amorphous SiO$_2$ with 4.1 OH/nm², reaction OH* + CF3COOH → O2CCF3* + H2O, A = 1.45 nm², P = 10 Pa
functional: transition-state theory on r²SCAN+rVV10
remark: this method missed its lab check on sticking probabilities; one patch of a glass that a learned potential made; the slab has a lower form
Arrhenius activation energy at 250 °C, relative to the adsorbed state: 1.04 eV
log₁₀ of the Arrhenius prefactor for the surface reaction starting from the adsorbed state, in s⁻¹, at 250 °C: 11.6
log10(k/s⁻¹) from the adsorbed state at 250 °C: 1.5
log k$_b$ (base 10, backward reaction, s⁻¹) at 250 °C: 5.3
log10 γ (γ = reaction probability per collision) at 250 °C: -7.4

amorphous HfO2 with 6.7 OH per nm², reaction O-H* + SiMe(NMe2)3 → O-SiMe(NMe2)2* + HNMe2 (SiMe(NMe2)3 = tris(dimethylamino)(methyl)silane), 1.19 nm² cell, gas at 10 Pa
functional: transition-state theory on HSE06-D3(BJ)//r²SCAN+rVV10
remark: r2SCAN+rVV10 missed its lab check on sticking probabilities; one patch of a glass that a learned potential made
Arrhenius activation energy at 250 °C, relative to the adsorbed state: 1.18 eV
log10(k/s⁻¹) from the adsorbed state at 250 °C: 0.1
log k$_b$ (base 10, backward reaction, s⁻¹) at 250 °C: -5.7
log10 γ (γ = reaction probability per collision) at 250 °C: -7.8

amorphous Al$_2$O$_3$ with 7.2 OH/nm², reaction OH* + BuNH2 → C4H10N* + H2O (BuNH2 = butylamine), A = 1.11 nm², P = 10 Pa
functional: transition-state theory on ωB97M-V//r²SCAN+rVV10
remark: r2SCAN+rVV10 missed its lab check on sticking probabilities; one patch of a glass that a learned potential made; the slab has a lower form
Arrhenius activation energy at 250 °C, relative to the adsorbed state: 1.66 eV
log10(k/s⁻¹) from the adsorbed state at 250 °C: -3.1
log k$_b$ (base 10, backward reaction, s⁻¹) at 250 °C: 9.7
log10 γ (γ = reaction probability per collision) at 250 °C: -6.1

amorphous Si$_3$N$_4$ with surface densities of 4.3 NH$_2$ and 4.3 NH per nm², reaction N-H* + WCl5 → N-WCl4* + HCl, A = 1.16 nm², P = 10 Pa
functional: transition-state theory on r²SCAN+rVV10
remark: this method missed its lab check on sticking probabilities; includes a surface proton's move; its edge-sharing tetrahedra may be unusually reactive; one patch of a glass that a learned potential made; other bonds change too; the slab has a lower form
Arrhenius activation energy at 250 °C, relative to the adsorbed state: 0.79 eV
log₁₀ of the Arrhenius prefactor for the surface reaction starting from the adsorbed state, in s⁻¹, at 250 °C: 12.9
log10(k/s⁻¹) from the adsorbed state at 250 °C: 5.3

bare Ru(0001), reaction Hf(OtBu)4 → C16H35HfO4* + H* (by C-H scission; Hf(OtBu)4 = tetrakis(tert-butoxo)hafnium) at a full inhibitor layer of ethanol (bound by EtOH → C2H5O* + ½ H2; 5.7 per nm²), 1.57 nm² cell, gas at 10 Pa
functional: transition-state theory on r²SCAN+rVV10
remark: not checked against measurements; the inhibitors move aside, over an unknown barrier; with estimated vibrations
Arrhenius activation energy at 250 °C, relative to the adsorbed state: 1.56 eV
log₁₀ of the Arrhenius prefactor for the surface reaction starting from the adsorbed state, in s⁻¹, at 250 °C: 11.4
log10(k/s⁻¹) from the adsorbed state at 250 °C: -3.6
log k$_b$ (base 10, backward reaction, s⁻¹) at 250 °C: 9.9
log10 γ (γ = reaction probability per collision) at 250 °C: -17.1

pristine W(110), reaction Mo(NMe2)4 → Mo(NMe2)3* + NMe2* (Mo(NMe2)4 = tetrakis(dimethylamido)molybdenum) at a full inhibitor layer of aniline (bound by aniline → C6H6N* + ½ H2; 2.0 per nm²), less one molecule per cell,, A = 1.48 nm², P = 10 Pa
functional: transition-state theory on r²SCAN+rVV10
remark: not checked against measurements; with estimated vibrations
Arrhenius activation energy at 250 °C, relative to the adsorbed state: 0.14 eV
log₁₀ of the Arrhenius prefactor for the surface reaction starting from the adsorbed state, in s⁻¹, at 250 °C: 13.1
log10(k/s⁻¹) from the adsorbed state at 250 °C: 11.7
log k$_b$ (base 10, backward reaction, s⁻¹) at 250 °C: 5.3
log10 γ (γ = reaction probability per collision) at 250 °C: 0.0

bare TiN(100), reaction Ru(EtCp)(dmpd) → Ru(EtCp)* + dmpd* (Ru(EtCp)(dmpd) = (2,4-dimethylpentadienyl)(ethylcyclopentadienyl)ruthenium), 1.16 nm² cell, gas at 10 Pa
functional: transition-state theory on rev-vdW-DF2//r²SCAN+rVV10
remark: this method missed its lab check on sticking probabilities; a higher saddle may lie on the way; crowded by its periodic images
Arrhenius activation energy at 250 °C, relative to the adsorbed state: 1.29 eV
log10(k/s⁻¹) from the adsorbed state at 250 °C: 0.1
log k$_b$ (base 10, backward reaction, s⁻¹) at 250 °C: 1.4
base-10 logarithm of the per-site forward rate in s⁻¹ at 250 °C, assuming no reverse reaction: -5.3